(100) FeB-type YPt surface (Pnma), Pt-terminated, with Y beneath | r2SCAN | isotropic surface stress f (tensile positive): 1.1 N/m
Ru2NbIn (Fm-3m), (110) surface, ending in Ru2NbIn over Ru2NbIn | r2SCAN | isotropic surface stress f (tensile positive): 3.6 N/m
(010) monoclinic intermetallic Ca6Cu2Sn7 surface (C2/m), Ca6Cu2Sn7-terminated, with Ca6Cu2Sn7 beneath | r2SCAN | isotropic surface stress f (tensile positive): 0.6 N/m
monoclinic La5Ti2O12 (lanthanum titanium oxide) (C2/m), (11-2) surface plane, O-terminated, with TiO4, O and 5 La beneath | r2SCAN | isotropic surface stress f (tensile positive): 0.5 N/m
L10 MnGa (P4/mmm), (100) surface, ending in half a plane of Ga over Mn | r2SCAN | isotropic surface stress f (tensile positive): 0.9 N/m
monoclinic Ag3VO4 (silver orthovanadate) (C2/c), (31-2) surface plane, O-terminated, with 2 O beneath | r2SCAN | isotropic surface stress f (tensile positive): 1.0 N/m
Hf4TiC5 (I4/m), (100) surface, ending in half a plane of TiC over HfC | r2SCAN | isotropic surface stress f (tensile positive): 0.8 N/m
tetragonal SrCo2As2 (strontium cobalt arsenide) (I4/mmm), (103) surface plane, Co-terminated, with As beneath | r2SCAN | isotropic surface stress f (tensile positive): 0.0 N/m
tetragonal Nb5Si3 (pentaniobium trisilicide) (I4/mcm), (001) surface plane, terminated by a half-occupied layer of Si, with 2 Nb beneath | r2SCAN | isotropic surface stress f (tensile positive): 0.1 N/m
cubic Mn3GaN (manganese gallium nitride) (Pm-3m), (111) surface plane, terminated by a half-occupied layer of N, with Mn3Ga beneath | r2SCAN | isotropic surface stress f (tensile positive): 1.3 N/m
orthorhombic CoSi2 (cobalt disilicide) (Cmce), (001) surface plane, terminated by a half-occupied layer of Si, with Si beneath | r2SCAN | isotropic surface stress f (tensile positive): -0.1 N/m
(110) Heusler Rh2MnAl surface, Rh2MnAl-terminated, with Rh2MnAl beneath | r2SCAN | isotropic surface stress f (tensile positive): 2.6 N/m
LaZn5 (P6/mmm), (10-11) surface, ending in half a plane of Zn over Zn and LaZn2 | r2SCAN | isotropic surface stress f (tensile positive): 1.0 N/m
tetragonal Tl3BiCl6 (thallium bismuth chloride) (P42/m), (101) surface plane, terminated by a half-occupied layer of Tl, with Cl and Tl beneath | r²SCAN+rVV10 | isotropic surface stress f (tensile positive): 0.1 N/m
Mg2Ir5AlB2 (P4/mbm), (110) surface, ending in half a plane of Al over MgIr2 | r2SCAN | isotropic surface stress f (tensile positive): 1.7 N/m
(110) cubic intermetallic Fe5Al8 surface (I-43m), Al-terminated, with Fe3Al2 beneath | r2SCAN | isotropic surface stress f (tensile positive): 1.9 N/m
(110) orthorhombic intermetallic Ca3MgIn surface (Cmcm), Ca-terminated, with In, Ca and Mg beneath | r2SCAN | isotropic surface stress f (tensile positive): 0.5 N/m
(110) monoclinic intermetallic Mn2Fe surface (C2/c), Mn-terminated, with Mn and Fe beneath | r2SCAN | isotropic surface stress f (tensile positive): 1.2 N/m
Pd3In7 (Im-3m), (111) surface, ending in In over Pd3In3 | r2SCAN | isotropic surface stress f (tensile positive): 0.0 N/m
monoclinic CaP4 (calcium phosphide) (P21/c), (001) surface plane, terminated by a half-occupied layer of Ca, with P beneath | r2SCAN | isotropic surface stress f (tensile positive): 0.8 N/m
LiInNb3Cl9 (P-1), (001) surface, ending in In over Cl | r2SCAN | isotropic surface stress f (tensile positive): -0.2 N/m
tetragonal YSc2InO (yttrium scandium indium oxide) (P4/mmm), (101) surface plane, terminated by a half-occupied layer of YSc, with ScInO beneath | r2SCAN | isotropic surface stress f (tensile positive): 1.0 N/m
tetragonal K2MgCl4 (potassium magnesium chloride) (I4/mmm), (001) surface plane, Cl-terminated, with K beneath | r²SCAN+rVV10 | isotropic surface stress f (tensile positive): 0.1 N/m
monoclinic Tb2Al3Si2 (terbium aluminum silicide) (C2/m), (001) surface plane, Si-terminated, with Tb beneath | r2SCAN | isotropic surface stress f (tensile positive): 2.3 N/m